HSE06 predicts that V_O near the a-Al$_{2}$O$_{3}$/a-InGa$_{3}$Zn$_{2}$O$_{8}$ interface (2.0 Å into the amorphous Al2O3 from interface 1) (remark: one site in one model; a metastable level; this method missed its lab check) has a +1/0 trap level above the valence band edge of amorphous InGa$_{3}$Zn$_{2}$O$_{8}$ of 2.50 eV.